Q: What does hybrid DFT (HSE06) give for Pb substituting for Ga (site 2 of 2) in Ga2Al3BAs6 (Pm) (1 in 4) (remark: doubtful: it includes the strain energy of another functional's geometry)?
A: The energy of substitution is 2.29 eV.

Q: What does DFT (r2SCAN) give for the full-Heusler Ba2AuSb (110) surface (11.5 Å film)?
A: The computed minimum direct energy gap is 0.794 eV.

Q: What does MS0 give for a neutral V_Sn center (site 2 of 2) in HfSn3O8 (Immm, #71) (24-atom cell)?
A: The total spin moment ms of the cell is 4 μ_B and the maximum local spin moment is 0.858 μ_B.

Task: estimate the DFT-PBEsol result for the (100) surface of cesium tetrabromogallate (CsGaBr4) (Pnma, #62) (12.2 Å film).
Answer: VBM depth below vacuum 6.75 eV

Task: estimate the DFT (r2SCAN) result for the CaScSe2 (11-20) surface (R-3m, #166) (3.9 Å film).
Answer: E_surf 0.80 J/m²

Task: estimate the PBEsol+DMFT result for a Re_Mn center in In2CuMnS4 (I-42m, #121) (1 in 4).
Answer: largest paramagnetic-state d-shell local moment at long times 4.404 μ_B and largest instantaneous d-shell magnetic moment 4.458 μ_B

Task: estimate the hybrid DFT (HSE06) result for S substituting for I in Cr2Se2ClI (Pmm2) (1 in 4).
Answer: computed largest Eg near the Fermi energy 0.700 eV, computed energy separation between the highest filled and lowest empty states 0.700 eV, total spin moment ms of the cell 23 μ_B and maximum local spin moment 3.136 μ_B

Q: What does HSE06+D3(BJ) give for a 2D slab of HfTi2VSe8 (P2/m, #10) (2 layers)?
A: The computed bandgap is 0.00 eV.